* amorphous SiO2 surface with 4.1 OH groups per nm², band of the Si-O stretch of OH bonded to Hf and Si (one mode per cell) at the reacting site before the step O-H* + O-Hf(OMe)3* → (O)2Hf(OMe)2* + MeOH (earlier: Hf(OMe)4 monomer binds at O-H and loses OMe as MeOH), 1.5 nm² cell: r²SCAN+rVV10 (remark: such values missed their lab check in r2SCAN+rVV10; one small patch, and a learned potential made the glass) harmonic wavenumber 865 cm-1, harmonic wavenumber with D in place of H 863 cm-1